Computed values

Task: estimate the ωB97M-V/SMD//B3LYP-D4 result for the reaction in which H₂O₂ in water oxidizes the aluminum–antimony bond of the AlSb model cluster Al(OH)₂(H₂O)-SbH₂ (3 further explicit waters, etchant at 1 mol/L, multistep oxidation) (remark: this method missed its lab check; the change with temperature is unreliable; the metal has fewer neighbors than in many solids, so may react far more easily than its film; the metal may hold too few waters; ωB97M-V's barriers on metals are below measured ones).
Answer: Gibbs energy barrier at 80 °C (largest rise from the reactants or any minimum reached first) 47.3 kJ/mol and log10 of the Eyring rate per bond in s⁻¹ (80 °C, 1 mol/L of etchant) 5.9

Task: estimate the harmonic transition-state theory on rev-vdW-DF2 result for Si₃H₈_ad → SiH₃SiH₂_ad + SiH₃_ad on Nb-precovered NbSi₂(101̄2) (Si-term., 16.9 Nb_ad/nm²) (1.53 nm² cell) (remark: this method missed its lab check on clean surfaces' barriers; the surface itself rearranges; the layer rearranges into a lower form than its reference; an adsorbed state may be short-lived; the layer is metastable; only an estimate, as no saddle converged; may be too fast, as any rise to the separated fragments isn't counted; a reactant or product has no intact minimum).
Answer: log10 of the backward rate constant in s⁻¹ (300 °C, per site at unit coverages) -11.1

Q: What does r2SCAN on HSE06 geometries give for the (Mg_{Si} + O_{C}) complex in 4H-silicon carbide (space group P6₃mc, no. 186) (4H polytype, charge +1, spin 1/2, on the hexagonal site of C and the quasi-cubic site of Si, about C1 symmetry, nucleus: Si with 4 C at 1.85 to 1.89 Å, 1.85 Å from the atom with the most spin, the lower in isotropic coupling's size of 2 such) (remark: the isotropic part lacks core polarization)?
A: The isotropic ²⁹Si hyperfine coupling a is 25.4 MHz and the axial ²⁹Si hyperfine coupling b (A∥ = a + 2b) is 0.56 MHz.

Task: estimate the G0W0@ωB97X-D3(BJ)//ωB97X-D3(BJ) result for gaseous FeBr2(CO)4 (name: dibromotetracarbonyliron) (remark: not checked against measurements).
Answer: binding energy of occupied level 7 (counted from the highest, with levels of like energy grouped) 15.8 eV, binding energy of occupied level 8 (counted from the highest, with levels of like energy grouped) 16.1 eV, binding energy of occupied level 9 (counted from the highest, with levels of like energy grouped) 17.4 eV, binding energy of occupied level 10 (counted from the highest, with levels of like energy grouped) 17.7 eV, binding energy of occupied level 11 (counted from the highest, with levels of like energy grouped) 18.2 eV and binding energy of occupied level 12 (counted from the highest, with levels of like energy grouped) 20.2 eV

Task: estimate the LAK on r2SCAN geometries result for an O atom (bonded to 2 In and 1 Ga; 1.79 Å from the defect) at interstitial H (charge +1; as a hydroxyl; nearest metals Ga at 2.4 Å, Ga at 2.4 Å, In at 2.8 Å, In at 2.9 Å and Ga at 3.0 Å) in amorphous In-Ga oxide (In:Ga = 1:1) (remark: such values missed their lab check; a learned potential made the glass; includes a lasting rearrangement of the glass).
Answer: quadrupole coupling C_Q of ¹⁷O 4.15 MHz

Task: estimate the harmonic transition-state theory on optB88-vdW//rev-vdW-DF2 result for the reaction Ru(CH2CHCHCH2)(PhEt)* → Ru(CH2CHCHCH)(PhEt)* + H* on Ru(10-15) precovered with 11.8 H per nm² (1.69 nm² cell, PhEt: ethylbenzene) (remark: the same calculation in rev-vdW-DF2 missed its lab check on clean surfaces' barriers; an adsorbate's ring lies on the surface, and has nearly left its metal; the barrier may be too low, as DFT didn't follow the whole path; may be too fast, as any rise to the separated fragments isn't counted).
Answer: log10 of the forward rate constant in s⁻¹ (200 °C) 6.2, log10 of the forward rate constant in s⁻¹ (300 °C) 7.4 and log10 of the forward rate constant in s⁻¹ (400 °C) 8.2

Task: estimate the ωB97X-D3(BJ) result for the transition state of the gas-phase protolysis Ta(N(CH3)2)5 + CH3CH(CH3)OH → Ta(CH3CH(CH3)O)(N(CH3)2)4 + HN(CH3)2 (singlet path).
Answer: Ta-N distance (breaking bond) 2.23 Å, Ta-N Mayer bond order (breaking bond) 0.63, H-O distance (breaking bond) 1.09 Å, H-O Mayer bond order (breaking bond) 0.61, Ta-O distance (forming bond) 2.27 Å and Ta-O Mayer bond order (forming bond) 0.46

Q: What does r2SCAN on r2SCAN+rVV10 geometries give for intact adsorbed Si(nPr)(OMe)3 on pristine Mo(110) (coverage 0.65 per nm²) (remark: at best metastable, as a reacted form is lower)?
A: The work function with the adsorbate is 3.08 eV.

Task: estimate the HSE06 hybrid DFT result for the (C_{O} + F_{O}) complex in ordered Hf₀.₅Zr₀.₅O₂ (space group Pc, no. 7) (polar orthorhombic phase, Hf and Zr in alternate (001) planes, charge -2, spin 1/2, on the O site with 1 Hf and 2 Zr at a mean 2.11 Å and the O site with 2 Hf and 2 Zr at a mean 2.19 Å, about C1 symmetry, nucleus: Zr with 6 O at 2.11 to 2.43 Å and 1 F at 2.14 Å, with the most spin).
Answer: net spin on the atom (in its Voronoi cell) 0.425 electrons, net s spin on the atom (in its PAW sphere) 0.037 electrons, net p spin on the atom (in its PAW sphere) -0.001 electrons, net d spin on the atom (in its PAW sphere) 0.326 electrons and net f spin on the atom (in its PAW sphere) 0.001 electrons

Task: estimate the optB88-vdW on rev-vdW-DF2 geometries result for an ordered monolayer of the sulfonic acid C10H5F17O3S (R-SO3H → RSO3* + ½ H2, R = 1H,1H,2H,2H-perfluorodecyl) on pristine Al(111) (3.63 molecules per nm², 1 per cell) (remark: this kind of calculation missed its lab check; such changes were mostly too negative; noisy by about 0.05 eV; a thicker slab binds a little more weakly).
Answer: change in work function on coating 0.78 eV

Q: What does r2SCAN meta-GGA give for the V_N + 2F defect close to the interface of SiO₂ on the polar faces of GaN (1.3 Å into the GaN from interface 1, the Ga face, (0001), of GaN against SiO2) (remark: one site in one model; the defect moves or rebonds away from this site; includes a wider rearrangement of the stack; a lower state of another sort isn't counted; its rebonding leaves an atom further out short of a bond; not checked against measurements)?
A: The passivation reaction energy (negative if exothermic) exchanging atoms with F2 molecules (Fermi level at mid-gap of GaN) is -7.64 eV and the passivation reaction energy (negative if exothermic) from 2 HF, releasing H2 (Fermi level at mid-gap of GaN) is -2.00 eV.

Q: What does GGA-PBEsol give for La-P co-doped m-HfO₂ (P21/c), 3.12 cat% La and 3.12 cat% P (stress-free, one quasi-random Hf30LaPO64 cell) (remark: not checked against measurements)?
A: The energy relative to the polar Pca21 phase is -45.3 meV per formula unit.